Calculated properties

triclinic Ta$_8$MnMo in No. 2 (at 7.5 gigapascals) was studied in r2SCAN, where its lowest optical phonon frequency at Γ (imaginary shown as negative) equals 113.4 cm⁻¹.
triclinic C$_2$F$_6$O$_3$ in No. 2 (at 1.5 gigapascals) was studied in HSE06+D3(BJ), where its lowest optical phonon frequency at Γ (imaginary shown as negative) equals 40.32 cm⁻¹.
rhombohedral In$_4$Ga$_3$P$_3$As$_4$ in No. 160 (under uniaxial strain of +1.5% in the [0001] direction) was studied in PET-OMat-S (machine-learned potential), where its lowest optical phonon frequency at Γ (imaginary shown as negative) equals 29.07 cm⁻¹.
Within HSE06, rhombohedral Cd$_2$Fe$_3$Si in No. 166 (biaxial ε$_∥$ = +2.4%, (0001) plane) is found to have a lowest optical phonon frequency at Γ (imaginary shown as negative) of 96.57 cm⁻¹.
Within PET-OMat-S (machine-learned potential), tetragonal Ga2MoVZr2 in P-4m2 is found to have a lowest optical phonon frequency at Γ (imaginary shown as negative) of 102.9 cm⁻¹.
hexagonal BaZnOSe in No. 186 was studied in MACE-MPA-0+D3(BJ) (machine-learned potential), where its lowest optical phonon frequency at Γ (imaginary shown as negative) equals 46.86 cm⁻¹.
Within r2SCAN+D3(BJ)-ATM, rhombohedral FrYSe$_2$ in No. 166 is found to have a lowest optical phonon frequency at Γ (imaginary shown as negative) of 49.01 cm⁻¹, a mean clamped-ion dielectric constant of 5.195, a static refractive index n(0) averaged over directions of 2.279 and an optical anisotropy Δn (n$_e$ − n$_o$) of -0.118.
Within PET-OMAD-S (machine-learned potential), Ge2Sn3 in R3m (+1.5% biaxial strain in the (0001) plane) is found to have a lowest optical phonon frequency at Γ (imaginary shown as negative) of 28.41 cm⁻¹.
cubic SrGaH$_5$ in No. 216 (at the lattice parameters of BaGaH$_5$) was studied in PBEsol (remark: doubtful: two programs disagree under PBEsol), where its lowest optical phonon frequency at Γ (imaginary shown as negative) equals 22.48 cm⁻¹.
tetragonal CsNaZnS$_2$ in No. 119 was studied in LDA+U, where its lowest optical phonon frequency at Γ (imaginary shown as negative) equals 58.85 cm⁻¹, its mean clamped-ion dielectric constant equals 4.891, its static refractive index n(0) averaged over directions equals 2.212 and its optical anisotropy Δn (n$_e$ − n$_o$) equals -0.129.
monoclinic MnVCo$_6$Ga$_4$ in No. 12 was studied in PBEsol, where its lowest optical phonon frequency at Γ (imaginary shown as negative) equals 105.4 cm⁻¹.
Within r2SCAN, SrCaAg2Ga2 in P-3m1 is found to have a lowest optical phonon frequency at Γ (imaginary shown as negative) of 65.63 cm⁻¹.
rhombohedral InB$_4$NP$_4$ in No. 160 (at the lattice parameters of InB$_4$NAs$_4$) was studied in r2SCAN, where its lowest optical phonon frequency at Γ (imaginary shown as negative) equals 86.79 cm⁻¹.
Within rVV10, ZnIn2O4 in R3m is found to have a lowest optical phonon frequency at Γ (imaginary shown as negative) of 70.87 cm⁻¹.
Within r2SCAN, rhombohedral HfCoNiSi$_3$ in No. 160 (under biaxial strain of +1% in the (0001) plane, other dimensions fixed) is found to have a lowest optical phonon frequency at Γ (imaginary shown as negative) of 108.5 cm⁻¹.
trigonal MgCd$_2$Zn$_5$O$_8$ in No. 156 was studied in PBEsol, where its lowest optical phonon frequency at Γ (imaginary shown as negative) equals 26.44 cm⁻¹, its mean κ$_{lat}$ (T = 300 K) equals 11.22 W/m·K, its lattice thermal conductivity perpendicular to the c axis at 300 K equals 14.37 W/m·K, its κ$_L$,c(300 K) equals 4.923 W/m·K and its orientation-averaged phonon thermal conductivity at 300 K for isotopically pure material equals 11.89 W/m·K.